First-principles data

monoclinic PdSe2O5 in C2/c was studied in r²SCAN+rVV10, where its E_form equals -0.73 eV atom⁻¹. orthorhombic intermetallic La2ZrTiIr2 in Ibam was studied in r²SCAN, where its n(La 5d) per atom summed over filled states equals 2.3, its EF-referenced center of mass of the occupied La 5d partial DOS equals -1.77 eV, its n(La 4f) per atom summed over filled states equals 0.2, its EF-referenced center of mass of the occupied La 4f partial DOS equals -1.81 eV, its n(Zr 4d) per atom summed over filled states equals 3.0 and its EF-referenced center of mass of the occupied Zr 4d partial DOS equals -2.33 eV. rhombohedral intermetallic La2Au17 in R-3m was studied in r²SCAN, where its calculated bandgap equals 0.00 eV. orthorhombic YMnB4 (yttrium manganese boride) in Pbam was studied in r²SCAN, where its elastic tensor component C44 equals 183 GPa, its elastic tensor component C55 equals 183 GPa and its elastic tensor component C66 equals 228 GPa.